| Formula | System | Method | Remark | Binding energy offset of the aluminum 2p3/2 photoemission peak from the substrate's own peak [eV] |
|---|---|---|---|---|
| bare, unpassivated (0001) surface of the α polymorph of Al₂O₃ | surface Al atom (bonded to 6 O; 1.0 Å below the surface's top heavy atom; one of 7 alike) | HSE06 ΔSCF on r2SCAN+rVV10 geometries | - | -0.52 |
| clean (110) surface of NiAl | surface Al atom (bonded to 6 Ni and 4 Al, and to Br of the adsorbate; 0.1 Å above the adsorbate-free surface's top heavy atom; one of 2 alike) beside reacted SiBr4 (split into Br3Si (on Al and Ni) and Br (on Al and Ni)), coverage 1.08 per nm² | PBEsol ΔSCF on r2SCAN+rVV10 geometries | its lab check passed, but had no case like this; other products may be lower | 0.34 |